Calculated properties

formula	case	theory	remark	result
sinoite (Si2N2O)	Ni(Si), charge +1, spin 5/2, about C1 symmetry, nucleus: Si with 1 O at 1.61 Å and 3 N at 1.71 to 1.76 Å, 3.12 Å from the atom with the most spin	PBEsol on HSE06 geometries	-	spin density integrated over the atom's Voronoi cell 0.012 electrons
Ge cluster model GeH2(GeH3)-GeH3 undergoing Ge-Ge oxidation by HO2⁻ in water	2 further explicit waters, etchant at 1 mol/L, one-step oxidation	LC-ωPBE-D3(BJ)/SMD//B3LYP-D4	this method missed its lab check; ωB97M-V's barriers for Ge and SiGe are far above those from measured etch rates	overall free-energy barrier ΔG‡ (25 °C, largest climb from the reactants or any earlier minimum) 151.5 kJ mol⁻¹; log10 k (Eyring, per bond, k in s⁻¹, 25 °C, 1 M etchant) -13.8
4H-SiC	Ca(C), 4H polytype, hexagonal (h) C site, charge +3, 1 unpaired electron, Ca relaxed off the site, no free-carrier scattering, 1e20 defects/cm³, averaged over directions	PBEsol (partly with r2SCAN force constants) + T-matrix and Boltzmann transport	the same calculation in r2SCAN missed its lab check on dopants that give free carriers; the defect's scattering is probably a little low; leaves out scattering by the defect's spin or reorientation; may not be converged in the phonon mesh; rough, as its electronic state depends on the k-points	phonon thermal conductivity at 200 K 200 W/mK; phonon thermal conductivity at 400 K 99.1 W/mK; phonon thermal conductivity at 600 K 72.1 W/mK
H2O* dissociation to OH* and H* on the PhEt-covered Ru(10-15) surface (1.8 PhEt/nm²)	1.69 nm² cell, PhEt: ethylbenzene	r2SCAN+rVV10//rev-vdW-DF2	the same calculation in rev-vdW-DF2 missed its lab check on clean surfaces' barriers	E_a from the adsorbed reactant 0.70 eV; reverse activation barrier from the separately adsorbed products 1.69 eV